Simulation summary

Task: estimate the DD-PBE0 on HSE06 geometries result for the Cl_i–Se_Si pair in silicon-I (charge 0, spin 1/2, about Cs symmetry, nucleus: Si with 4 Si at 2.35 to 2.37 Å, 5.82 Å from the atom with the most spin, mean of 2 alike) (remark: probably depends on the cell's size; sensitive to the k-mesh; the isotropic part lacks core polarization).
Answer: ²⁹Si a_iso -19.4 MHz and axial component b of the ²⁹Si hyperfine tensor (A∥ = a + 2b) -0.34 MHz